Calculations on KSr15Ir8Ta8O48 (P1, no. 1) with DFT (r2SCAN) yield a density of 8.41 g/cm³, an energy above competing phases of 11 meV/atom, a cohesive energy of 6.20 eV/atom and a states at Fermi level of 0.24 per eV per atom. Calculations on Na2V2As2O (I4/mmm, no. 139) with DFT (r2SCAN) yield a density of 4.33 g/cm³, an energy above competing phases of -16 meV/atom, a cohesive energy of 4.01 eV/atom and a states at Fermi level of 0.58 per eV per atom. With DFT (r2SCAN), we obtain for NaZr2Ta4Bi2 (I4/mmm, no. 139) a density of 11.06 g/cm³, an energy above competing phases of 133 meV/atom, a cohesive energy of 5.57 eV/atom and a states at Fermi level of 0.59 per eV per atom. Calculations on CsCuZrSe2S (Cmcm, no. 63) with DFT (r2SCAN) yield a density of 5.12 g/cm³, an energy above competing phases of -3 meV/atom and a cohesive energy of 4.44 eV/atom.